DFT results

detailed balance with unit sticking on rev-vdW-DF2 gives cyclo[CH2CH2CH2CH2CH2] adsorbed on Ir(100) (remark: this method missed its lab check on binding energies) a log10 of the desorption rate constant in s⁻¹ (200 °C) of 8.7, a log10 of the desorption rate constant in s⁻¹ (300 °C) of 10.0 and a log10 of the desorption rate constant in s⁻¹ (400 °C) of 10.9. detailed balance with unit sticking on r2SCAN+rVV10//rev-vdW-DF2 gives Al(N(CH3)2)2(hfac) adsorbed on Al/Cu-terminated η2-CuAl(001) (axes b < c < a) (hfac: hexafluoroacetylacetonate) (remark: the same calculation in rev-vdW-DF2 missed its lab check on binding energies) a log10 of the desorption rate constant in s⁻¹ (200 °C) of -22.1, a log10 of the desorption rate constant in s⁻¹ (300 °C) of -14.5 and a log10 of the desorption rate constant in s⁻¹ (400 °C) of -9.2. detailed balance with unit sticking on rev-vdW-DF2 gives Co(tmeda)Cl2 adsorbed on Si-terminated CoSi2(111) (tmeda: tetramethylethylenediamine) (remark: this method missed its lab check on binding energies; some starts fell apart, so it may be short-lived) a log10 of the desorption rate constant in s⁻¹ (200 °C) of -5.0, a log10 of the desorption rate constant in s⁻¹ (300 °C) of -0.8 and a log10 of the desorption rate constant in s⁻¹ (400 °C) of 2.1. detailed balance with unit sticking on r2SCAN+rVV10//rev-vdW-DF2 gives Al(CH3CH(CH2)CH3)2Cp adsorbed on Al-terminated NiAl(100) (remark: the same calculation in rev-vdW-DF2 missed its lab check on binding energies; a bond is so stretched that an adsorbate may be little more than its pieces; an adsorbate's ring lies on the surface, and has nearly left its metal) a log10 of the desorption rate constant in s⁻¹ (200 °C) of -12.4, a log10 of the desorption rate constant in s⁻¹ (300 °C) of -6.6 and a log10 of the desorption rate constant in s⁻¹ (400 °C) of -2.6. detailed balance with unit sticking on RPBE//rev-vdW-DF2 predicts that Al(C2H5)Cl2 on Al/Ru-terminated RuAl(110) (remark: the same calculation in rev-vdW-DF2 missed its lab check on binding energies) has a log10 of the desorption rate constant in s⁻¹ (200 °C) of 7.4, a log10 of the desorption rate constant in s⁻¹ (300 °C) of 9.2 and a log10 of the desorption rate constant in s⁻¹ (400 °C) of 10.5. detailed balance with unit sticking on optB88-vdW//rev-vdW-DF2 predicts that Al(CH3)BrCl/D0_23-ZrAl3(110) (Al-terminated) (remark: the same calculation in rev-vdW-DF2 missed its lab check on binding energies) has a log10 of the desorption rate constant in s⁻¹ (200 °C) of -3.0, a log10 of the desorption rate constant in s⁻¹ (300 °C) of 0.5 and a log10 of the desorption rate constant in s⁻¹ (400 °C) of 2.9. detailed balance with unit sticking on rev-vdW-DF2 predicts that H2O adsorbed on θ-CuAl2(101) (Al/Cu-terminated) (remark: this method missed its lab check on binding energies) has a log10 of the desorption rate constant in s⁻¹ (200 °C) of 10.1, a log10 of the desorption rate constant in s⁻¹ (300 °C) of 11.0 and a log10 of the desorption rate constant in s⁻¹ (400 °C) of 11.6. detailed balance with unit sticking on optB88-vdW//rev-vdW-DF2 gives SiF3I adsorbed at the Si-terminated ZrSi2(021) surface, indexed with c < a < b (remark: the same calculation in rev-vdW-DF2 missed its lab check on binding energies) a log10 of the desorption rate constant in s⁻¹ (200 °C) of 11.7, a log10 of the desorption rate constant in s⁻¹ (300 °C) of 12.4 and a log10 of the desorption rate constant in s⁻¹ (400 °C) of 12.8. detailed balance with unit sticking on optB88-vdW//rev-vdW-DF2 gives SiH3N(CH3)2 on Si/Ti-terminated Ti5Si3(0001) (remark: the same calculation in rev-vdW-DF2 missed its lab check on binding energies; the program warned about an electronic state) a log10 of the desorption rate constant in s⁻¹ (200 °C) of -12.0, a log10 of the desorption rate constant in s⁻¹ (300 °C) of -6.6 and a log10 of the desorption rate constant in s⁻¹ (400 °C) of -2.8. detailed balance with unit sticking on rev-vdW-DF2 gives C2H4 adsorbed on Al-terminated Ni2Al3(10-11) (remark: this method missed its lab check on binding energies) a log10 of the desorption rate constant in s⁻¹ (200 °C) of -0.6, a log10 of the desorption rate constant in s⁻¹ (300 °C) of 2.4 and a log10 of the desorption rate constant in s⁻¹ (400 °C) of 4.4. detailed balance with unit sticking on rev-vdW-DF2 gives BHI2 adsorbed on Mo(111) (remark: this method missed its lab check on binding energies; some starts fell apart, so it may be short-lived) a log10 of the desorption rate constant in s⁻¹ (200 °C) of 4.0, a log10 of the desorption rate constant in s⁻¹ (300 °C) of 6.1 and a log10 of the desorption rate constant in s⁻¹ (400 °C) of 7.5.